bare Mo(110), C atom (bonded to H and 2 C, and to Mo of the surface; one of 2 alike) of intact adsorbed HfCp2Me2, coverage 0.89 per nm²; PBEsol ΔSCF on r²SCAN+rVV10 geometries (remark: not checked against measurements; partly dissociated, with a bond stretched by over 18%; at best metastable, as a reacted form is lower); core-level C 1s binding-energy shift (relative to C bonded to H, 2 C and Hf in gaseous HfCp2Me2, after adding the adsorbate-free surface's work function) -1.35 eV
a-SiO$_2$ functionalized with OH at 4.1 groups/nm², C atom (in C3H10N, which has no bond to the surface; bonded to 3 H and N) of reacted HNEtMe (turned into C3H10N (with H from the slab, with no bond to the surface)), at a coverage of 0.69/nm²; HSE06 ΔSCF on r²SCAN+rVV10 geometries (remark: not checked against measurements; one small patch, and a learned potential made the glass; the surface is metastable, as it has a lower form; other products may be lower); core-level C 1s binding-energy shift (relative to C bonded to 3 H and N in gaseous HNEtMe) 1.11 eV
Si$_3$N$_4$ (amorphous, 4.3 NH$_2$ + 4.3 NH per nm²), C atom (bonded to 3 H and N; C-N 1.48 Å; one of 7 alike) of intact adsorbed Hf(NMe2)4, at a coverage of 0.86/nm²; HSE06 ΔSCF on r²SCAN+rVV10 geometries (remark: not checked against measurements; one small patch, and a learned potential made the glass; the surface is metastable, as it has a lower form; a bond of the surface opens); C 1s ΔBE (ref.: C bound to 3 H and 1 N in gaseous Hf[N(CH3)2]4) -1.09 eV
bare Ru(0001) slab, C atom (bonded to 2 H and C, and to 2 Ru of the surface) of intact adsorbed (2,4-dimethylpentadienyl)(ethylcyclopentadienyl)ruthenium, at a coverage of 0.99/nm²; PBEsol ΔSCF on r²SCAN+rVV10 geometries (remark: not checked against measurements; partly dissociated, with a bond stretched by over 18%); core-level C 1s binding-energy shift (relative to C bonded to 2 H, C and Ru in gaseous Ru(EtCp)(dmpd), after adding the adsorbate-free surface's work function) 0.45 eV
bare MgO(100), C atom (bonded to 3 H and N; one of 8 alike) of intact adsorbed Ti(NMe2)4, coverage 0.71 per nm²; r²SCAN ΔSCF on r²SCAN+rVV10 geometries (remark: not checked against measurements); C 1s binding energy shift relative to C bonded to 3 H and N in gas-phase TDMAT -0.65 eV; initial-state part of the C 1s shift (relative to C bonded to 3 H and N in gaseous Ti(NMe2)4) 0.20 eV; final-state (screening) part of the C 1s shift (relative to C bonded to 3 H and N in gaseous Ti(NMe2)4) -0.85 eV
hydroxylated (-111) surface of monoclinic HfO$_2$ with 2.3 terminal and 2.3 bridging OH groups per nm², C atom (in C6H17HfN2O; bonded to 2 H, N and C; one of 2 alike) of the adsorbed product of the step O-Hf(NEtMe)3* + H2O → O-Hf(NEtMe)2(OH)* + HNEtMe (earlier: Hf(NEtMe)4 binds at O-H and loses NEtMe as HNEtMe), at a coverage of 0.76/nm²; r²SCAN ΔSCF on r²SCAN+rVV10 geometries (remark: not checked against measurements; the product may have lower forms); C 1s chemical shift referenced to the carbon atom bonded to 2 H, N and C in the free tetrakis(ethylmethylamido)hafnium molecule -0.07 eV; initial-state part of the C 1s shift (relative to C bonded to 2 H, N and C in gaseous Hf(NEtMe)4) 0.65 eV; final-state (screening) part of the C 1s shift (relative to C bonded to 2 H, N and C in gaseous Hf(NEtMe)4) -0.72 eV
bare CoSi2(111), ending in a Si-Co-Si trilayer, C atom (in C6H16NSi; bonded to H, N and 2 C; one of 2 alike) of reacted SiH3(NiPr2) (split into C6H16NSi (on Co and Si) and H (on Co and Si)), coverage 0.91 per nm²; r²SCAN ΔSCF on r²SCAN+rVV10 geometries (remark: not checked against measurements; other products may be lower); core-level C 1s binding-energy shift (relative to C bonded to H, N and 2 C in gaseous SiH3(NiPr2), after adding the adsorbate-free surface's work function) -0.72 eV; initial-state part of the C 1s shift (relative to C bonded to H, N and 2 C in gaseous SiH3(NiPr2), after adding the adsorbate-free surface's work function) 1.33 eV; final-state (screening) part of the C 1s shift (relative to C bonded to H, N and 2 C in gaseous SiH3(NiPr2), after adding the adsorbate-free surface's work function) -2.05 eV
a-Al$_2$O$_3$ functionalized with OH at 7.2 groups/nm², C atom (bonded to 3 H and N; one of 2 alike) of intact adsorbed HNMe2, at a coverage of 0.90/nm²; r²SCAN ΔSCF on r²SCAN+rVV10 geometries (remark: not checked against measurements; one small patch, and a learned potential made the glass; the surface is metastable, as it has a lower form); core-level C 1s binding-energy shift (relative to C bonded to 3 H and N in gaseous HNMe2) 0.04 eV; initial-state part of the C 1s shift (relative to C bonded to 3 H and N in gaseous HNMe2) 1.08 eV; final-state (screening) part of the C 1s shift (relative to C bonded to 3 H and N in gaseous HNMe2) -1.04 eV
4H-SiC in P63mc, Hf on Si's site, 4H polytype, charge 0, on the Si site with 4 C at 1.88 to 1.89 Å, atom: C with 3 Si at 1.85 Å and 1 Hf at 2.09 Å, 2.1 Å from the defect; HSE06 ΔSCF on r²SCAN geometries (remark: such values missed their lab check); ΔE$_B$(C 1s) relative to the same site in the perfect lattice -0.62 eV; C 1s XPS chemical shift vs. the mean of all carbon sites in the defect-free crystal -0.65 eV
hydroxylated hexagonal La$_2$O$_3$(0001) surface at a coverage of 10.0 OH nm⁻², C atom (in C2H5S; bonded to 3 H and C) of the adsorbed product of the step OH* + EtSH → SEt* + H2O, at a coverage of 0.83/nm²; PBEsol ΔSCF on r²SCAN+rVV10 geometries (remark: not checked against measurements; one of several forms of this termination; the surface is metastable, as it has a lower form; the product may have lower forms; a little less sure, as it converged slowly); C 1s binding energy shift relative to C bonded to 3 H and C in gas-phase ethanethiol -1.70 eV
0.25 ML O(fcc)/Ir(111)-(2×2), C atom (bonded to 2 H, O and C) of intact adsorbed EtOH, at a coverage of 0.98/nm²; RPBE ΔSCF on r²SCAN+rVV10 geometries (remark: not checked against measurements); core-level C 1s binding-energy shift (relative to C bonded to 2 H, O and C in gaseous EtOH, after adding the adsorbate-free surface's work function) -0.74 eV
Ge(100)-(2×1), with one OH and one H on each dimer, and every OH on the same side of the row, C atom (in C9H24HfN3; bonded to 2 H, N and C; one of 3 alike) of the adsorbed product of the step O-H* + Hf(NEtMe)4 → O-Hf(NEtMe)3* + HNEtMe, coverage 0.78 per nm²; PBEsol ΔSCF on r²SCAN+rVV10 geometries (remark: not checked against measurements; the product may have lower forms); C 1s chemical shift referenced to the carbon atom bonded to 2 H, N and C in the free tetrakis(ethylmethylamido)hafnium molecule -0.59 eV
bare W(110) slab, C atom (in C3H9Si; bonded to 3 H and Si) of the adsorbed product of the step SiMe3(NMe2) → SiMe3* + NMe2*, at a coverage of 0.88/nm²; r²SCAN ΔSCF on r²SCAN+rVV10 geometries (remark: not checked against measurements; the product may have lower forms); C 1s BE shift from C attached to 3 H and one Si in TMSDMA vapor, after addition of the adsorbate-free substrate's work function -0.92 eV; initial-state term of the carbon 1s core-level shift (CLS) after adding the adsorbate-free surface's work function, taking carbon bonded to 3 H and Si in an isolated (CH₃)₃SiN(CH₃)₂ molecule as zero 1.45 eV; C 1s final-state shift relative to C bonded to 3 H and Si in gas-phase DMATMS (vacuum-referenced by adding the adsorbate-free surface's work function) -2.37 eV
molybdenite (MoS$_2$) in #194, complex of carbon replacing sulfur and nitrogen replacing sulfur (C$_{S}$–N$_{S}$), 2H polytype, at the measured lattice, charge -1, atom: C with 1 N at 1.58 Å and 3 Mo at 2.02 Å, part of the defect; PBEsol ΔSCF on r²SCAN geometries (remark: such values missed their lab check); C 1s core-level shift with respect to C_S in the -2 charge state 1.70 eV
model 3 of the polar SiO$_2$/4H-SiC interfaces, C atom (bonded to 3 Si at 1.80 Å; 0.0 Å from the defect's centre; 0.7 Å into the 4H-SiC from the interface at the C face (000-1) of 4H-SiC) at a C dangling bond (backed by three Si) (charge -1; 0.7 Å into the 4H-SiC from the interface at the C face (000-1) of 4H-SiC) in a stack; HSE06 ΔSCF (remark: atoms' shifts narrowly missed their lab check; one small model of the interface); C 1s CLS vs. the mean BE inside defect-free 4H-SiC -2.05 eV
hydrogen-passivated Si(100)-2×1 surface with a single H on every dimer atom, C atom (in C5H3F6O2; bonded to H, O and 2 C) of reacted hexafluoroacetylacetone (enol) (turned into C5H3F6O2 (with H from the slab, on Si)), at a coverage of 0.85/nm²; r²SCAN ΔSCF on r²SCAN+rVV10 geometries (remark: not checked against measurements; other products may be lower); C 1s core-level shift vs. gas-phase hexafluoroacetylacetone (reference C bonded to O and 2 C, 1.23, 1.43 and 1.54 Å from its non-H neighbours) -2.47 eV; initial-state part of the C 1s shift (relative to C bonded to O and 2 C in gaseous Hhfac, 1.23, 1.43 and 1.54 Å from its heavy neighbours) -0.98 eV; final-state (screening) part of the C 1s shift (relative to C bonded to O and 2 C in gaseous Hhfac, 1.23, 1.43 and 1.54 Å from its heavy neighbours) -1.49 eV